Si(111) with every top Si atom bearing a single F, etch step F2(g) → F (on a further Si) + F (on its neighbour Si and a further Si), with the surface's Si-Si parted (the first reaction of F2 near the Si-Si back bond of (*Si)3SiF), 1.15 nm² cell by r2SCAN+rVV10 (remark: not checked against measurements) -> E$_{ads}$ of the reactant prior to reaction (more negative = stronger binding) -0.12 eV, reaction energy relative to the separated reactants -5.71 eV